Simulation summary

F/a-HfO₂ at 6.7 F atoms nm⁻², surface Hf atom (bonded to 3 O and 4 F, and to N of the adsorbate; 2.7 Å below the adsorbate-free surface's top heavy atom) beside intact adsorbed aniline, adsorbed at an areal density of 0.84/nm² by r2SCAN on r2SCAN+rVV10 geometries (remark: one small patch, and a learned potential made the glass; the surface is metastable, as it has a lower form) => Bader charge of Hf (ground state) 2.70 e, Bader charge of Hf (with the core hole, counting its charge) 2.85 e